DFT results

compound & symmetry & case & method & remark & E$_{surf}$ [J m-2] \\
\hline
CaLaAgSeS$_2$ (0001) surface & R3m, no. 160 & - & r2SCAN & may be polar & 0.51 \\
ZrNb$_7$ (211) surface & Im-3m, no. 229 & - & r2SCAN & - & 2.21 \\
GdAu$_3$O$_6$ (0001) surface & P-3m1, no. 164 & - & r2SCAN & - & 0.69 \\
Bi3NbO7 & P-1 & (001) surface & r2SCAN & - & 0.60 \\
Ta$_2$VIr$_3$Ge$_3$ (011) surface & Imm2, no. 44 & - & r2SCAN & may be polar & 2.57 \\
Zn$_3$NiTi$_2$O$_9$ (0001) surface & P3c1, no. 158 & non-spin-polarized & r2SCAN & may be polar & 1.65 \\
CaMg$_2$WN$_4$ (110) surface & Pmn2$_1$, no. 31 & - & r2SCAN & - & 1.12 \\
Mg6Ga2N & P4/mmm & (111) surface & r2SCAN & - & 0.89 \\
Laves phase Mg$_2$Ir$_3$Si (10-12) surface & - & - & r2SCAN & - & 1.66 \\
Ag$_2$HgCl$_4$ (110) surface & Cmmm, no. 65 & - & r²SCAN+rVV10 & - & 0.30 \\
Pd7Au2O10 & P-1 & (001) surface & r2SCAN & - & 0.93 \\
Cu$_2$MgIn$_2$S$_5$ (20-1) surface & Cm, no. 8 & - & r2SCAN & - & 0.60 \\